At the r2SCAN+rVV10 level, BaSe2Zn [Pnma, No. 62] shows an energy above hull of 67 meV/atom, a cohesive energy of 3.89 eV/atom and a density of 5.17 g/cm³. According to r2SCAN+rVV10, At4MgPb [C2/m, No. 12] has a mean electron effective mass of 0.31 m_e.